r2SCAN-D4//ωB97X-D3(BJ) run on intermediate of the gas-phase ligand exchange Ni(CH2CHCH2)Cp + AlCl3 → Ni(CH2CHCH2)Cl + AlCpCl2, singlet, both breaking and forming bonds present (remark: not checked against measurements; spin-contaminated) finished: enthalpy at 298 K relative to the separated reactants = -69.5 kJ/mol
RPBE//rev-vdW-DF2 run on an adlayer of NH3 on Hf/N-terminated HfN(100), 1.03 nm² cell (remark: not checked against measurements; the program warned about an electronic state) finished: mean adsorption energy per adsorbate (negative if bound) (6.8 per nm²) = -0.47 eV, mean adsorption energy per adsorbate (negative if bound) (7.8 per nm²) = -0.41 eV, mean adsorption energy per adsorbate (negative if bound) (8.8 per nm²) = -0.31 eV, mean adsorption energy per adsorbate (negative if bound) (9.7 per nm²) = -0.18 eV